Computed values

- zinc-blende HgTe: WC formation energy -0.13 eV per atom; vs observed: formation enthalpy -33.89 kJ/mol
- Rb3AuCl2 [I4/mmm, no. 139]: AM05 formation energy -1.30 eV per atom
- MgZn2S3 [R3m, no. 160]: DFT (PBEsol) formation energy -1.00 eV per atom
- BaSr3Bi2O [Immm, no. 71]: MACE-MPA-0 (machine-learned potential) formation energy -1.45 eV per atom
- ordered NaHf1.5Zr0.5N3 [Cm, no. 8]: MACE-MPA-0 (machine-learned potential) formation energy -1.48 eV per atom
- TaPt8 [I4/mmm, no. 139]: SevenNet-0 (machine-learned potential) formation energy -0.39 eV per atom
- TaNbW2C3 [R3m, no. 160]: WC (remark: doubtful: it includes the strain energy of another functional's geometry) formation energy -0.28 eV per atom
- CdCu2SnTe3Se [Cm, no. 8]: DFT (PBEsol) formation energy -0.20 eV per atom
- NbMn4In [F-43m, no. 216]: DFT-LDA (remark: doubtful) formation energy -0.05 eV per atom
- LuH2Se2Cl [P21/m, no. 11]: MACE-MPA-0 (machine-learned potential) formation energy -1.03 eV per atom
- K2Sn2TeSe5 [P1]: MACE-MPA-0 (machine-learned potential) formation energy -0.65 eV per atom
- ordered AlOI0.75Br0.25 [Cm, no. 8]: BEEF-vdW formation energy -1.93 eV per atom
- V4NbC4 [I4/m, no. 87]: r²SCAN+SOC formation energy -0.64 eV per atom
- YNi3Ag2 [P6/mmm, no. 191]: DFT-LDA formation energy -0.12 eV per atom
- LaAg3Si [I4mm, no. 107]: DFT-LDA (remark: doubtful: it includes the strain energy of another functional's geometry) formation energy -0.30 eV per atom
- ordered Mg0.8Zn0.2S [I4/m, no. 87]: DFT (PBEsol) formation energy -1.30 eV per atom